We ran SCAN on LiH2N (Fddd) (remark: doubtful: it includes the strain energy of another functional's geometry) and found that its relative total energy (I-4 phase taken as zero) is 1.67 meV atom⁻¹.
We ran LDA on Ag2ZnSnS4 (I-42m) (remark: doubtful: it includes the strain energy of another functional's geometry) and found that its relative total energy (I-4 phase taken as zero) is 15.50 meV atom⁻¹.
We ran MACE-MPA-0+D3(BJ) (machine-learned potential) on ZnGa2S4 (R3m) and found that its relative total energy (I-4 phase taken as zero) is 123.0 meV atom⁻¹.
We ran LDA on Cu2ZnSnS4 (I-42m) and found that its relative total energy (I-4 phase taken as zero) is 2.65 meV atom⁻¹.
We ran MACE-MPA-0 (machine-learned potential) on low-cristobalite AlPO4 (C2221) and found that its relative total energy (I-4 phase taken as zero) is 1.40 meV atom⁻¹.